Relaxed structures from a DFT study of the gas-phase protolysis AlH(CH3)2 + HN(CH3)2 → Al(N(CH3)2)(CH3)2 + H2

They can include metastable forms and fragments. Learned potentials proposed many of the starting structures.

The reactants' complex (1 Al, 4 C, 14 H and 1 N atoms, singlet), relaxed in ωB97X-D3(BJ):
20
pbc="F F F"
Al -0.191 -0.222 1.169
C 1.534 -1.11 1.552
H 1.678 -1.215 2.642
H 2.408 -0.548 1.176
H 1.597 -2.133 1.137
C -0.235 1.752 1.272
H -0.022 2.076 2.307
H 0.53 2.239 0.639
H -1.212 2.191 1.007
H -1.514 -1.005 1.665
C 0.761 -0.178 -1.63
H 0.913 0.902 -1.499
H 1.649 -0.702 -1.255
H 0.627 -0.395 -2.703
N -0.416 -0.588 -0.844
H -0.505 -1.6 -0.892
C -1.664 0.013 -1.348
H -1.85 -0.261 -2.4
H -1.585 1.106 -1.27
H -2.502 -0.32 -0.722
